Computed values

A (1 1 0) slab of Ga12 Pt1 Tb4 (Im-3m) (top layer a half-occupied layer of Ga, then 2 Ga and Tb2Ga2 and, on the other side, top layer a half-occupied layer of Ga, then Tb2PtGa2) was studied in DFT-r2SCAN, where its γ_avg equals 1.22 J/m2 and its mean tensile surface stress τ (in-plane average) equals 1.0 N/m.
A (0 1 0) slab of C1 Ga1 Zr3 (Cmcm) (top layer 2 Zr, then Zr and, on the other side, top layer 2 Ga, then 2 Zr) was studied in DFT-r2SCAN, where its γ_avg equals 2.01 J/m2 and its mean tensile surface stress τ (in-plane average) equals 1.0 N/m.
Within DFT-r2SCAN, a (1 0 1) slab of Ba2 O4 Ta1 (I4/mmm) (top layer O, then Ba and, on the other side, top layer Ba, then O) is found to have a γ_avg of 0.79 J/m2 and a mean tensile surface stress τ (in-plane average) of 1.8 N/m.
Within DFT-r2SCAN, a (1 1 0) slab of Al10 Co2 Y1 (Cmcm) (top layer a half-occupied layer of Al, then 2 Al) is found to have a γ_avg of 1.45 J/m2 and a mean tensile surface stress τ (in-plane average) of 2.2 N/m.
A (10-10) slab of Ge3 Mn3 O15 Sr4 (P63/m) (top layer O, then Sr, O and SrO2 and, on the other side, top layer 2 O, then 2 Mn) was studied in DFT-r2SCAN, where its γ_avg equals 0.90 J/m2 and its mean tensile surface stress τ (in-plane average) equals 0.8 N/m.
Within DFT-r2SCAN, the (10-11) surface of TiNbGaC (P-6m2) (ending in Nb over C and, on the other side, ending in Ga over Ti and C) is found to have a γ_avg of 2.31 J/m2 and a mean tensile surface stress τ (in-plane average) of 1.8 N/m.
Within r2SCAN+rVV10, a (2 1 1) slab of anti-Th3P4-type La4Sb3 (top layer La, then La and Sb and, on the other side, top layer La, then Sb) is found to have a γ_avg of 1.03 J/m2 and a mean tensile surface stress τ (in-plane average) of 0.4 N/m.
A (1 0 0) slab of Ni1 Ti2 (Fd-3m) (top layer Ti, then 4 Ti and, on the other side, top layer 2 Ni, then 2 Ti) was studied in DFT-r2SCAN, where its γ_avg equals 2.28 J/m2 and its mean tensile surface stress τ (in-plane average) equals 1.2 N/m.
A (1 1 0) slab of Hg2 Te3 Zn1 (Cc) (top layer Hg, then Te, Hg and Te and, on the other side, top layer Te, then Hg and Te) was studied in r2SCAN+rVV10, where its γ_avg equals 0.44 J/m2 and its mean tensile surface stress τ (in-plane average) equals 0.1 N/m.
Within DFT-r2SCAN, a (1 0 1) slab of Au1 Cu1 Sc1 (I4mm) (top layer Cu, then Au and, on the other side, top layer Sc, then Au) is found to have a γ_avg of 1.73 J/m2 and a mean tensile surface stress τ (in-plane average) of 1.3 N/m.
Within DFT-r2SCAN, a (1 0 0) slab of Au1 Sc2 Zn1 (P4/mmm) (top layer ScZn, then ScAu and, on the other side, top layer ScAu, then ScZn) is found to have a γ_avg of 1.37 J/m2 and a mean tensile surface stress τ (in-plane average) of 1.5 N/m.
A (1 1 0) slab of Co4 Mg1 Sc1 (F-43m) (top layer ScMgCo2, then 2 Co and, on the other side, top layer 2 Co, then ScMgCo2) was studied in DFT-r2SCAN, where its γ_avg equals 2.07 J/m2 and its mean tensile surface stress τ (in-plane average) equals 0.9 N/m.
A (1 1 1) slab of Cd1 Cu2 Ge1 Se2 Te2 (Fmm2) (top layer a half-occupied layer of Se, then Cu and, on the other side, top layer a half-occupied layer of Se, then Cd) was studied in r2SCAN+rVV10, where its γ_avg equals 0.62 J/m2 and its mean tensile surface stress τ (in-plane average) equals 0.3 N/m.
Within DFT-r2SCAN, a (0 0 1) slab of S2 Zr9 (I41/amd) (top layer 2 Zr, then 2 Zr and Zr and, on the other side, top layer 2 Zr, then 4 S) is found to have a γ_avg of 1.50 J/m2 and a mean tensile surface stress τ (in-plane average) of 2.6 N/m.
Within DFT-r2SCAN, a (11-20) slab of Bi1 O6 Sr3 (R-3) (top layer O, then Sr and, on the other side, top layer O, then 2 Sr) is found to have a γ_avg of 0.74 J/m2 and a mean tensile surface stress τ (in-plane average) of 0.2 N/m.
Within DFT-r2SCAN, a (1 0 1) slab of As2 Ba2 Mn1 O2 Zn2 (I4/mmm) (top layer MnO, then As and, on the other side, top layer As, then Zn) is found to have a γ_avg of 0.80 J/m2 and a mean tensile surface stress τ (in-plane average) of 1.1 N/m.